GGA-PBEsol gives La₂YFeRu₂Si₆ [C2, no. 5] an aggregate compressional wave velocity V_P of 5.519 km s⁻¹, a shear sound speed (polycrystalline) of 2.624 km s⁻¹ and a Debye temperature Θ_D from the average sound velocity of 335.8 K. GGA-PBEsol gives BaMgIn₂ [Fm3̄m, no. 225] an aggregate compressional wave velocity V_P of 2.779 km s⁻¹, a shear sound speed (polycrystalline) of 1.044 km s⁻¹ and a Debye temperature Θ_D from the average sound velocity of 115.2 K. In the lab, BaO (Fm-3m) shows a longitudinal speed of sound of 4.528 km/s (rock salt, 296 K, adiabatic, Hill average of single-crystal constants, ultrasonic pulse), a transverse speed of sound of 2.473 km/s (rock salt, 280 K, adiabatic, Hill average of single-crystal constants, ultrasonic pulse) and a Debye temperature of 370 K (rock salt, calorimetric, from very high temperature heat capacity). r²SCAN predicts that B1 BaO has an aggregate compressional wave velocity V_P of 4.585 km s⁻¹, a shear sound speed (polycrystalline) of 2.497 km s⁻¹ and a Debye temperature Θ_D from the average sound velocity of 299.3 K. GGA-PBEsol predicts that Hf₂AlSi₂ [Immm, no. 71] has an aggregate compressional wave velocity V_P of 5.430 km s⁻¹, a shear sound speed (polycrystalline) of 3.122 km s⁻¹ and a Debye temperature Θ_D from the average sound velocity of 406.3 K. PET-OMAD-S (machine-learned potential) predicts that Cs2PdH6 [Fm-3m] has an aggregate compressional wave velocity V_P of 2.365 km s⁻¹, a shear sound speed (polycrystalline) of 1.239 km s⁻¹ and a Debye temperature Θ_D from the average sound velocity of 153.8 K. PET-MAD-S 1.6 (machine-learned potential) gives Ba₂GaVO₆ [Fm3̄m, no. 225] an aggregate compressional wave velocity V_P of 6.822 km s⁻¹, a shear sound speed (polycrystalline) of 3.968 km s⁻¹ and a Debye temperature Θ_D from the average sound velocity of 567.9 K. PET-OMAD-S (machine-learned potential) predicts that IrPdCuGa [F4̄3m, no. 216] has an aggregate compressional wave velocity V_P of 4.512 km s⁻¹, a shear sound speed (polycrystalline) of 2.084 km s⁻¹ and a Debye temperature Θ_D from the average sound velocity of 295.1 K. CHGNet 0.3.0 (machine-learned potential) predicts that AlVO₄ [F4̄3m, no. 216] has an aggregate compressional wave velocity V_P of 7.436 km s⁻¹, a shear sound speed (polycrystalline) of 2.852 km s⁻¹ and a Debye temperature Θ_D from the average sound velocity of 345.1 K. r²SCAN predicts that Sc₂RuIr [P4/mmm, no. 123] has an aggregate compressional wave velocity V_P of 5.300 km s⁻¹, a shear sound speed (polycrystalline) of 2.843 km s⁻¹ and a Debye temperature Θ_D from the average sound velocity of 371.5 K. GGA-PBEsol gives cubic MgO₂ an aggregate compressional wave velocity V_P of 8.785 km s⁻¹, a shear sound speed (polycrystalline) of 5.138 km s⁻¹ and a Debye temperature Θ_D from the average sound velocity of 803.1 K. PET-MAD-S 1.6 (machine-learned potential) predicts that K₂CaMgF₆ [Fm3̄m, no. 225] has an aggregate compressional wave velocity V_P of 6.042 km s⁻¹, a shear sound speed (polycrystalline) of 3.308 km s⁻¹ and a Debye temperature Θ_D from the average sound velocity of 448.7 K. GGA-PBEsol predicts that rock-salt BaSe [Fm-3m] has an aggregate compressional wave velocity V_P of 3.720 km s⁻¹, a shear sound speed (polycrystalline) of 2.111 km s⁻¹ and a Debye temperature Θ_D from the average sound velocity of 213.3 K. SevenNet-0 (machine-learned potential) predicts that Ta₆CuSn [Pm3̄, no. 200] has an aggregate compressional wave velocity V_P of 4.335 km s⁻¹, a shear sound speed (polycrystalline) of 1.926 km s⁻¹ and a Debye temperature Θ_D from the average sound velocity of 246.9 K. GGA-PBEsol gives TaAgCo₂ [P4/mmm, no. 123] an aggregate compressional wave velocity V_P of 4.904 km s⁻¹, a shear sound speed (polycrystalline) of 2.487 km s⁻¹ and a Debye temperature Θ_D from the average sound velocity of 348.5 K. HSE predicts that W₈Al₃B [P422, no. 89] has an aggregate compressional wave velocity V_P of 5.473 km s⁻¹, a shear sound speed (polycrystalline) of 2.975 km s⁻¹ and a Debye temperature Θ_D from the average sound velocity of 406.2 K. PET-OMAD-S (machine-learned potential) gives Ba₂RhNbO₆ [Fm3̄m, no. 225] an aggregate compressional wave velocity V_P of 6.397 km s⁻¹, a shear sound speed (polycrystalline) of 3.579 km s⁻¹ and a Debye temperature Θ_D from the average sound velocity of 504.1 K.